Calculated properties

With r²SCAN+rVV10//rev-vdW-DF2, we obtain for the surface reaction H2O* → OH* + H* over Ru(0001) in the presence of 2.5 adsorbed acac groups per nm² (1.59 nm² cell, acac: acetylacetonate) (remark: the same calculation in rev-vdW-DF2 missed its lab check on clean surfaces' barriers) an Ea from the adsorbed reactant of 1.56 eV and a reverse barrier height, Eb,rev, from products at infinite separation on the surface of 1.54 eV.
Calculations on the surface reaction Ti(CH3)Cl3_ad → Ti(CH2)Cl3_ad + H_ad on Si-precovered, Si-terminated C54-TiSi2(111) (8.8 Si_ad nm⁻²) (1.36 nm² surface supercell) with r²SCAN+rVV10//rev-vdW-DF2 (remark: the same calculation in rev-vdW-DF2 missed its lab check on clean surfaces' barriers; only an estimate, as no saddle converged) yield an Ea from the adsorbed reactant of 0.99 eV and a transition-state level on the energy profile, with the gas-phase reactant as zero of 0.50 eV.
With RPBE//rev-vdW-DF2, we obtain for the reaction Sc(acac)3* → Sc(CH3C(O)CHC(CH2)O)(acac)2* + H* on Al/Sc-terminated Al3Sc(111) precovered with 1.5 acac per nm² (2.03 nm² cell, acac: acetylacetonate) (remark: the barrier may be too high, as the path starts above the reactants' lowest state; the layer rearranges into a higher form than its reference, and a lower one may exist; the reactant is unbound in this method, so this means little) an Ea from the adsorbed reactant of 1.19 eV.
Calculations on the reaction CN* → C* + N* on Rh(100) with rev-vdW-DF2 (remark: this method missed its lab check) yield an Ea from the adsorbed reactant of 1.65 eV.
With optB88-vdW//rev-vdW-DF2, we obtain for the reaction MoCp(CO)2(NO)* → Mo(cyclo[CCHCHCHCH])(CO)2(NO)* + H* on Mo(110) precovered with 4.6 NH per nm² (1.75 nm² surface supercell) (remark: the same calculation in rev-vdW-DF2 missed its lab check on clean surfaces' barriers; an adsorbed state may be short-lived; the barrier may be far too high, as the path may not begin at the reactant's lowest pose) an Ea from the adsorbed reactant of 1.17 eV.
Calculations on CoH(PF3)4* dissociation to Co(PF3)4* + H* at the (0001) surface of cobalt with r²SCAN+rVV10//rev-vdW-DF2 (remark: the same calculation in rev-vdW-DF2 missed its lab check; it probably has a faster way to split) yield an Ea from the adsorbed reactant of 0.26 eV and a transition-state level on the energy profile, with the gas-phase reactant as zero of -0.50 eV.
Calculations on CHCHCCHCH2CHC* dissociation to CCHCH2CHCCHC* + H* at the (111) surface of platinum with RPBE//rev-vdW-DF2 yield an Ea from the adsorbed reactant of 0.96 eV.
Calculations on the reaction CH3OH* → CH3* + OH* on Al-terminated Ni2Al3(10-11) with optB88-vdW//rev-vdW-DF2 (remark: the same calculation in rev-vdW-DF2 missed its lab check) yield an Ea from the adsorbed reactant of 0.89 eV and a transition-state level on the energy profile, with the gas-phase reactant as zero of -0.07 eV.
Calculations on the SiBrCl* → SiCl* + Br* elementary reaction on Si-terminated ZrSi2 ((021) facet, axes c < a < b) with rev-vdW-DF2 (remark: this method missed its lab check) yield an Ea from the adsorbed reactant of 0.25 eV.
Calculations on the reaction Al(N(CH3)2)3* → Al(N(CH3)2)2* + N(CH3)2* on Al-terminated θ-CuAl2(001) precovered with 2.2 Me-amd per nm² (1.83 nm² cell, Me-amd: N,N'-dimethylacetamidinate) with r²SCAN+rVV10//rev-vdW-DF2 (remark: the same calculation in rev-vdW-DF2 missed its lab check on clean surfaces' barriers; the layer rearranges into a higher form than its reference, and a lower one may exist; the layer has a lower arrangement that the search missed) yield an Ea from the adsorbed reactant of 1.38 eV.
Calculations on cleavage of AlClF* into AlCl* + F* on a D0₂₃ ZrAl3(110) slab terminated by Al with rev-vdW-DF2 (remark: this method missed its lab check) yield an Ea from the adsorbed reactant of 0.53 eV.
With optB88-vdW//rev-vdW-DF2, we obtain for the dissociation of adsorbed SiCl2N(CH3)2 into adsorbed SiClN(CH3)2 and Cl on the Co/Si-terminated CoSi2(110) surface (remark: the same calculation in rev-vdW-DF2 missed its lab check) an Ea from the adsorbed reactant of 0.32 eV.
Calculations on cyclo[C(CH3)CH(O)CHCHCH]* + * → cyclo[C(CH3)CH(O)CHCCH]* + H* over Ir(100) with r²SCAN+rVV10//rev-vdW-DF2 (remark: the same calculation in rev-vdW-DF2 missed its lab check) yield an Ea from the adsorbed reactant of 0.85 eV.
Calculations on CH2CH(CH2)NC(CH3)NC(CH2)CH2(ads) → CH3CNCH(CH2)CH2(ads) + CH2C(CH2)N(ads) on NiAl(100) with Al termination with optB88-vdW//rev-vdW-DF2 (remark: the same calculation in rev-vdW-DF2 missed its lab check) yield an Ea from the adsorbed reactant of 0.91 eV.
With rev-vdW-DF2, we obtain for the dissociation of adsorbed TaI5 into adsorbed TaI4 and adsorbed I on the Si-terminated (10-12) surface of TaSi2 precovered with 6.5 I per nm² (1.53 nm² surface supercell) (remark: this method missed its lab check on clean surfaces' barriers; the surface itself rearranges; an adsorbed state may be short-lived; it may split as it lands; the search may have missed a lower arrangement of the layer; the barrier may be too low, as DFT didn't follow the whole path) an Ea from the adsorbed reactant of 1.22 eV.
With optB88-vdW//rev-vdW-DF2, we obtain for Ta(CH3O)4(NH2)* dissociation into Ta(CH3O)4* + NH2* on the nitrogen-terminated (10-11) surface of ε-TaN (remark: the same calculation in rev-vdW-DF2 missed its lab check; a bond is so stretched that an adsorbate may be little more than its pieces) an Ea from the adsorbed reactant of 0.63 eV.
With r²SCAN+rVV10//rev-vdW-DF2, we obtain for the reaction Cu(hfac)* → Cu(CF3C(O)CC(CF3)O)* + H* on Al/Cu-terminated η2-CuAl(001) (axes b < c < a) (hfac: hexafluoroacetylacetonate) (remark: the same calculation in rev-vdW-DF2 missed its lab check; the barrier may be too low, as DFT didn't follow the whole path; a much lower path may exist) an Ea from the adsorbed reactant of 1.88 eV.
With RPBE//rev-vdW-DF2, we obtain for Si3H8* → SiH3SiHSiH3* + H* on the Si-terminated NiSi2(111) surface with 7.8 CO/nm² preadsorbed (1.15 nm² surface supercell) (remark: the surface itself rearranges; the layer rearranges into a lower form than its reference; an adsorbed state may be short-lived; the layer has a lower arrangement that the search missed; counts from the reactant's rearranged layer; the top may be too high, as its layer is in a higher form than the reactant's; the layer is metastable; the reactant is unbound in this method, so this means little) an Ea from the adsorbed reactant of 1.28 eV.
Calculations on the reaction SiH3CH3* → SiH2CH3* + H* on Ni-terminated δ-Ni2Si(100) (axes b < a < c) precovered with 13.4 Si per nm² (1.05 nm² surface supercell) with rev-vdW-DF2 (remark: this method missed its lab check on clean surfaces' barriers; the surface itself rearranges) yield an Ea from the adsorbed reactant of 0.59 eV, a reverse barrier height, Eb,rev, from products at infinite separation on the surface of 1.87 eV and a transition-state level on the energy profile, with the gas-phase reactant as zero of 0.20 eV.
With optB88-vdW//rev-vdW-DF2, we obtain for the reaction Hf(CH3O)(MeCp)2(NH3)* → Hf(CH3O)(MeCp)2* + NH3* on Hf/N-terminated HfN(100) (remark: the same calculation in rev-vdW-DF2 missed its lab check) an Ea from the adsorbed reactant of 1.03 eV.
Calculations on the decomposition of SiI2CH3* to SiICH3* and I* on the Sc/Si-terminated (010) surface of ScSi indexed with c < a < b with rev-vdW-DF2 (remark: this method missed its lab check; further bonds break past the saddle; the top lies below the separated reactants or products) yield an Ea from the adsorbed reactant of 0.05 eV.
With r²SCAN+rVV10//rev-vdW-DF2, we obtain for HI* dissociation to H* + I* on I-precovered (6.4 nm⁻²) Al-terminated Al3Ti(110) (1.4 nm² surface supercell) (remark: the same calculation in rev-vdW-DF2 missed its lab check on clean surfaces' barriers; the layer has a lower arrangement that the search missed) an Ea from the adsorbed reactant of 0.72 eV, a transition-state level on the energy profile, with the gas-phase reactant as zero of 0.42 eV and a transition-state destabilisation relative to the clean surface, both energies referenced to the gas (positive = less stable) of 0.71 eV.
With optB88-vdW//rev-vdW-DF2, we obtain for the reaction Ru(dmbd)(CO)3* → Ru(CH3C(CH2)C(CH2)CH2)(CO)3* + H* on Al-terminated RuAl(100) precovered with 4.3 C2H5 per nm² (1.61 nm² cell, dmbd: 2,3-dimethylbutadiene) (remark: the same calculation in rev-vdW-DF2 missed its lab check on clean surfaces' barriers) an Ea from the adsorbed reactant of 1.71 eV and a transition-state level on the energy profile, with the gas-phase reactant as zero of 0.90 eV.
With RPBE//rev-vdW-DF2, we obtain for the reaction Ni(acac)2* → Ni(CH3C(O)CHC(CH2)O)(acac)* + H* on Ni/Si-terminated NiSi(111) precovered with 2.6 H per nm² (1.54 nm² cell, acac: acetylacetonate) (remark: the reactant is unbound in this method, so this means little) an Ea from the adsorbed reactant of 1.58 eV.
Calculations on the dissociation of adsorbed AlCl3 into adsorbed AlCl2 and Cl on Al/Ir-terminated IrAl(110) at a preadsorbed Ir coverage of 15.6 nm⁻² (1.02 nm² surface supercell) with rev-vdW-DF2 (remark: this method missed its lab check on clean surfaces' barriers; an adsorbed state may be short-lived) yield an Ea from the adsorbed reactant of 0.19 eV.
With optB88-vdW//rev-vdW-DF2, we obtain for cleavage of SiCl4* into SiCl3* + Cl* on a tetragonal WSi2(112) slab terminated by Si and pre-covered by 4.0 N(CH3)2 per nm² (1.24 nm² surface supercell) (remark: the same calculation in rev-vdW-DF2 missed its lab check on clean surfaces' barriers; the barrier may be too low, as DFT didn't follow the whole path) an Ea from the adsorbed reactant of 0.80 eV and a transition-state level on the energy profile, with the gas-phase reactant as zero of 0.28 eV.
With r²SCAN+rVV10//rev-vdW-DF2, we obtain for the reaction NiO(tmeda)* → NiO* + tmeda* on Ni(111) (tmeda: tetramethylethylenediamine) (remark: the same calculation in rev-vdW-DF2 missed its lab check; the saddle has no imaginary mode on a rigid slab; DFT didn't follow the whole path) an Ea from the adsorbed reactant of 1.59 eV.
With r²SCAN+rVV10//rev-vdW-DF2, we obtain for Al(C2H5)3* → Al(C2H5)2* + C2H5* on Al-terminated Al3Ta(110) with 17.2 preadsorbed Al atoms/nm² (1.4 nm² surface supercell) (remark: the same calculation in rev-vdW-DF2 missed its lab check on clean surfaces' barriers; the surface itself rearranges) an Ea from the adsorbed reactant of 0.33 eV and a transition-state level on the energy profile, with the gas-phase reactant as zero of -0.61 eV.
With r²SCAN+rVV10//rev-vdW-DF2, we obtain for the reaction Ru(CO)4* → Ru(CO)3* + CO* on Ru/Si-terminated CsCl-type RuSi(110) precovered with 4.1 CO per nm² (0.97 nm² surface supercell) (remark: the same calculation in rev-vdW-DF2 missed its lab check on clean surfaces' barriers; it may split as it lands; the barrier may be too high, as the path starts above the reactants' lowest state; the saddle has no imaginary mode on a rigid slab) an Ea from the adsorbed reactant of 0.32 eV.